Calculated properties

With HSE06 on r2SCAN geometries, we obtain for an In atom (with a share of the trapped electrons; neighbours O at 2.22, 2.31, 2.36 and 2.43 Å; nearest metal Zn at 2.96 Å; 2.47 Å from the defect) at interstitial H (charge -1; as a hydroxyl; nearest metals Zn at 2.4 Å, In at 2.5 Å, In at 2.5 Å, In at 2.6 Å and Ga at 2.9 Å) in a-InGaZnO4 (low density, 5.53 g/cc) (remark: such values missed their lab check, which had only other elements; a learned potential made the glass; it may ionize in a larger cell; metals trap two of the electrons, and in HSE06 such forms are almost never as stable as charge +1) a quadrupole coupling C_Q of ¹¹⁵In of 181 MHz and a field-gradient asymmetry η of 0.73.